Computed values

compound, space group, system, functional, remark, ΔEf [eV]
CoRh9Ir2, No. 123, "neutral iridium-on-cobalt antisite, 48-atom supercell, elemental reference states", PBEsol, not the ground state, -0.32